Q: What does r2SCAN meta-GGA give for Y2SbTe (space group P4/mmm) (on the lattice of In2SbTe)?
A: The room-temperature resistivity is 22.5 micro-ohm cm.

Q: What does DFT (PBEsol) give for Hf4SnC2As (space group P-6m2, #187)?
A: The room-temperature resistivity is 17.5 micro-ohm cm.

Q: What does r2SCAN meta-GGA give for Sr2GaSn (space group Amm2) (remark: doubtful)?
A: The room-temperature resistivity is 63.1 micro-ohm cm.

Q: What does r2SCAN meta-GGA give for TaW2NbP4 (space group P-6m2, #187)?
A: The room-temperature resistivity is 16.8 micro-ohm cm.

Task: estimate the r2SCAN meta-GGA result for LaAuSi (space group Pmma).
Answer: room-temperature resistivity 47.7 micro-ohm cm

Task: estimate the DFT (PBEsol) result for InTiZnGa (space group Pmmm, #47).
Answer: room-temperature resistivity 9.3 micro-ohm cm

Q: What does r2SCAN meta-GGA give for Pt2CuAl (space group Pmmm, #47)?
A: The room-temperature resistivity is 4.5 micro-ohm cm.

Task: estimate the DFT (PBEsol) result for HfMoC (space group P31m, #157) (remark: doubtful).
Answer: room-temperature resistivity 99.6 micro-ohm cm

Q: What does r2SCAN meta-GGA give for Cu6GaGe (space group P-6m2)?
A: The room-temperature resistivity is 6.8 micro-ohm cm.

Task: estimate the DFT (PBEsol) result for TiTaAl6 (space group C2/m, #12).
Answer: room-temperature resistivity 16.6 micro-ohm cm

Q: What does DFT (PBEsol) give for Ti2ZnSn (space group P4/mmm)?
A: The room-temperature resistivity is 40.7 micro-ohm cm.

Q: What does r2SCAN meta-GGA give for CaY2Au3 (space group P4/mmm, #123)?
A: The room-temperature resistivity is 20.9 micro-ohm cm.

Q: What does DFT (PBEsol) give for ZrTi2Ru (space group P4/mmm, #123)?
A: The room-temperature resistivity is 22.7 micro-ohm cm.

Task: estimate the r2SCAN meta-GGA result for W3Rh5 (space group Amm2, #38).
Answer: room-temperature resistivity 29.9 micro-ohm cm

Q: What does DFT (PBEsol) give for ordered TiTa2.5Nb0.5 (space group I4/mmm, #139)?
A: The room-temperature resistivity is 35.3 micro-ohm cm.

Task: estimate the DFT (PBEsol) result for Sr2Au (space group I4/mmm, #139).
Answer: room-temperature resistivity 17.6 micro-ohm cm

Q: What does r2SCAN meta-GGA give for Ni3CuSn2 (space group P6/mmm, #191)?
A: The room-temperature resistivity is 7.4 micro-ohm cm.

Q: What does DFT (PBEsol) give for TaIrRhNi (space group Pmmm, #47)?
A: The room-temperature resistivity is 19.5 micro-ohm cm.

Q: What does DFT (PBEsol) give for Zr4InO2S (space group P-6m2) (remark: doubtful)?
A: The room-temperature resistivity is 179.0 micro-ohm cm.

Task: estimate the r2SCAN meta-GGA result for LaYAl2 (space group Amm2, #38) (in the unit cell of LaYGa2).
Answer: room-temperature resistivity 86.5 micro-ohm cm

Q: What does DFT (PBEsol) give for YRuPdSi2 (space group I-4m2, #119)?
A: The room-temperature resistivity is 19.7 micro-ohm cm.

Q: What does r2SCAN meta-GGA give for Hf2Te (space group I4/mmm, #139) (in the unit cell of Ti2Te)?
A: The room-temperature resistivity is 13.8 micro-ohm cm.

Q: What does r2SCAN meta-GGA give for TiMo2AlC2 MAX phase?
A: The room-temperature resistivity is 54.8 micro-ohm cm.

Task: estimate the DFT (PBEsol) result for Pd2ZnAl (space group P4/mmm, #123) (in the unit cell of Pd2AuAl).
Answer: room-temperature resistivity 12.2 micro-ohm cm